Calculated properties

Calculations on Pt5Cu2Sn in #55 with DFT-r2SCAN yield a volume-normalised absorption cross-section of a small spherical particle in water over 400–700 nm of 17 μm²/μm³ and a volume-normalised absorption cross-section of a small spherical particle in water over 700–1350 nm of 3.3 μm²/μm³. Calculations on Mg2NbRh2 in #65 with DFT-r2SCAN yield a volume-normalised absorption cross-section of a small spherical particle in water over 400–700 nm of 15 μm²/μm³ and a volume-normalised absorption cross-section of a small spherical particle in water over 700–1350 nm of 3.7 μm²/μm³.